Relaxed structures from a DFT study of 4H-SiC (P63mc) with Tl on 1.56% of the C sites (7.6×10²⁰ cm⁻³); periodic array of neutral dopants, site beside 4 Si (hexagonal), at the undoped r2SCAN lattice

They can include metastable forms, forms that only their symmetry keeps from distorting, and reference structures, such as a clean host or a free molecule. Many lattices were held, and may come from another functional.

A doped cell (63 C, 64 Si and 1 Tl atoms, net moment 1 μB), relaxed in r2SCAN on the undoped crystal's lattice:
128
Lattice="0 0 10.0772 12.3113 0 0 -6.1556 10.6619 0" pbc="T T T"
Si 3.09 0.005 0.009
Si 6.144 0.005 0.009
Si -1.539 2.664 0.003
Si 1.549 2.673 0.009
Si 4.617 2.665 0.004
Si 7.684 2.673 0.009
Si -3.078 5.331 0.002
Si 0 5.331 0.002
Si 3.076 5.318 0.009
Si 6.157 5.318 0.009
Si -4.618 7.997 0.003
Si -1.539 7.997 0.002
Si 1.54 7.997 0.003
C 0.061 0.035 1.779
C 9.173 0.035 1.779
C 4.617 7.926 1.779
C 3.087 0.002 1.891
C 6.147 0.002 1.891
C 1.545 2.672 1.891
C 4.617 2.665 1.888
C 7.688 2.672 1.891
C 10.772 2.661 1.897
C -3.078 5.331 1.891
C 0 5.331 1.891
C 3.075 5.322 1.891
C 6.158 5.322 1.891
C -1.539 7.996 1.891
C 1.543 7.999 1.897
C 7.691 7.999 1.897
Si 4.617 9.773 2.084
Si 0.011 1.775 2.508
Si 3.081 1.779 2.52
Si 6.153 1.779 2.52
Si 9.222 1.775 2.508
Si -1.539 4.442 2.523
Si 1.539 4.443 2.522
Si 4.617 4.439 2.52
Si 7.695 4.443 2.522
Si -3.078 7.108 2.523
Si 0 7.108 2.523
Si 3.086 7.099 2.508
Si 6.148 7.099 2.508
Si -4.613 9.784 2.508
Si -1.539 9.773 2.522
Si 1.535 9.784 2.508
C 3.085 1.781 4.417
C 6.148 1.781 4.417
C 0.046 1.851 4.41
C 9.188 1.851 4.41
C -1.539 4.446 4.416
C 1.533 4.446 4.412
C 4.617 4.434 4.417
C 7.701 4.446 4.412
C 3.036 7.031 4.41
C 6.197 7.031 4.41
C -3.075 7.106 4.416
C -0.003 7.106 4.416
C -4.529 9.776 4.41
C -1.539 9.766 4.412
C 1.452 9.776 4.41
Tl 4.617 9.773 4.367
Si 3.124 0.003 5.041
Si 6.11 0.003 5.041
Si -1.539 2.671 5.037
Si 1.565 2.704 5.041
Si 4.617 2.665 5.043
Si 7.669 2.704 5.041
Si -3.076 5.332 5.04
Si -0.002 5.332 5.04
Si 3.058 5.289 5.041
Si 6.176 5.289 5.041
Si -4.612 7.994 5.037
Si -1.539 7.994 5.04
Si 1.534 7.994 5.037
Si 0.321 0.185 5.195
Si 8.912 0.185 5.195
Si 4.617 7.625 5.195
C 3.091 0.002 6.929
C 6.143 0.002 6.929
C -1.539 2.668 6.922
C 1.547 2.676 6.929
C 4.617 2.665 6.933
C 7.686 2.676 6.929
C -3.077 5.331 6.929
C -0.001 5.331 6.929
C 3.073 5.319 6.929
C 6.16 5.319 6.929
C -4.614 7.995 6.922
C -1.539 7.996 6.929
C 1.536 7.995 6.922
C 0.055 0.032 7.026
C 9.179 0.032 7.026
C 4.617 7.933 7.026
Si 1.587 0.916 7.599
Si 4.617 0.89 7.568
Si 7.647 0.916 7.599
Si 10.772 0.902 7.562
Si 0.003 3.555 7.561
Si 3.079 3.553 7.568
Si 6.154 3.553 7.568
Si 9.231 3.555 7.561
Si -1.539 6.219 7.561
Si 1.539 6.216 7.561
Si 4.617 6.164 7.599
Si 7.694 6.216 7.561
Si -3.075 8.887 7.561
Si -0.003 8.887 7.561
Si 3.066 8.878 7.562
Si 6.168 8.878 7.562
C 10.772 0.896 9.441
C 3.071 8.881 9.441
C 6.162 8.881 9.441
C 1.586 0.916 9.453
C 4.617 0.891 9.457
C 7.647 0.916 9.453
C 0.002 3.552 9.457
C 3.08 3.553 9.457
C 6.153 3.553 9.457
C 9.231 3.552 9.457
C -1.539 6.219 9.455
C 1.541 6.218 9.457
C 4.617 6.165 9.453
C 7.692 6.218 9.457
C -3.078 8.888 9.457
C 0 8.888 9.457
Si 0.04 0.023 10.01
Si 9.194 0.023 10.01
Si 4.617 7.951 10.01

A doped cell (63 C, 64 Si and 1 Tl atoms, net moment 1 μB), relaxed in r2SCAN on the undoped crystal's lattice:
128
Lattice="0 0 10.0772 12.3113 0 0 -6.1556 10.6619 0" pbc="T T T"
Si 6.156 0.002 0.001
Si 4.618 2.666 0.007
Si 7.693 2.666 0.007
Si 0 5.333 0.001
Si 3.08 5.33 0.001
Si 6.156 5.33 0.007
Si 9.231 5.33 0.001
Si -1.537 7.995 0.001
Si 1.537 7.995 0.001
Tl 0 0 1.83
C 3.166 0.006 1.886
C 6.156 0.006 1.883
C 9.145 0.006 1.886
C 1.589 2.739 1.886
C 4.62 2.667 1.895
C 7.691 2.667 1.895
C 10.723 2.739 1.886
C 0 5.338 1.889
C 3.083 5.328 1.883
C 6.156 5.327 1.895
C 9.228 5.328 1.883
C 4.578 7.917 1.886
C 7.733 7.917 1.886
C -1.533 7.993 1.889
C 1.533 7.993 1.889
Si 3.085 1.781 2.533
Si 6.156 1.778 2.522
Si 9.226 1.781 2.533
Si 4.618 4.442 2.522
Si 7.694 4.442 2.522
Si -1.563 4.482 2.517
Si 1.563 4.482 2.517
Si -3.056 7.068 2.517
Si 0 7.108 2.52
Si 3.056 7.068 2.517
Si 6.156 7.099 2.533
Si -1.493 9.774 2.517
Si 1.493 9.774 2.517
Si 0 2.142 2.667
Si -4.3 9.591 2.667
Si 4.3 9.591 2.667
C 3.074 1.775 4.426
C 6.156 1.776 4.418
C 9.237 1.775 4.426
C 4.616 4.443 4.418
C 7.695 4.443 4.418
C -1.543 4.458 4.41
C 1.543 4.458 4.41
C -3.067 7.097 4.41
C 0 7.108 4.415
C 3.067 7.097 4.41
C 6.156 7.112 4.426
C -1.524 9.77 4.41
C 1.524 9.77 4.41
C 0 1.847 4.503
C -4.556 9.738 4.503
C 4.556 9.738 4.503
Si 0 0 4.996
Si 6.156 0.001 5.045
Si 4.618 2.666 5.043
Si 7.693 2.666 5.043
Si -3.079 5.33 5.045
Si 0 5.335 5.04
Si 3.079 5.33 5.045
Si 6.156 5.33 5.043
Si -1.535 7.994 5.04
Si 1.535 7.994 5.04
Si -1.554 2.7 5.066
Si 1.554 2.7 5.066
Si -4.595 7.966 5.066
Si 4.595 7.966 5.066
Si -3.041 10.658 5.066
Si 3.041 10.658 5.066
C 0 0 6.906
C 6.156 0.001 6.932
C -1.552 2.694 6.925
C 1.552 2.694 6.925
C 4.62 2.667 6.931
C 7.692 2.667 6.931
C 0 5.333 6.929
C 3.079 5.33 6.932
C 6.156 5.328 6.931
C 9.232 5.33 6.932
C -4.599 7.971 6.925
C -1.537 7.995 6.929
C 1.537 7.995 6.929
C 4.599 7.971 6.925
C -3.047 10.659 6.925
C 3.047 10.659 6.925
Si 1.581 0.913 7.489
Si 10.73 0.913 7.489
Si 6.156 8.837 7.489
Si 4.626 0.894 7.569
Si 7.685 0.894 7.569
Si 0 3.558 7.557
Si 3.087 3.559 7.569
Si 6.156 3.554 7.564
Si 9.224 3.559 7.569
Si -1.54 6.219 7.561
Si 1.54 6.219 7.561
Si 4.617 6.208 7.569
Si 7.694 6.208 7.569
Si -3.074 8.883 7.557
Si 0 8.886 7.561
Si 3.074 8.883 7.557
C 1.598 0.923 9.344
C 10.713 0.923 9.344
C 6.156 8.816 9.344
C 4.623 0.892 9.458
C 7.688 0.892 9.458
C 0 3.555 9.453
C 3.084 3.558 9.458
C 6.156 3.554 9.459
C 9.227 3.558 9.458
C -1.54 6.219 9.455
C 1.54 6.219 9.455
C 4.616 6.212 9.458
C 7.695 6.212 9.458
C -3.077 8.885 9.453
C 0 8.886 9.455
C 3.077 8.885 9.453
Si 0 0 9.639
Si 3.082 0.001 10.066
Si 9.23 0.001 10.066
Si 1.542 2.668 10.066
Si 10.769 2.668 10.066
Si 4.616 7.993 10.066
Si 7.695 7.993 10.066
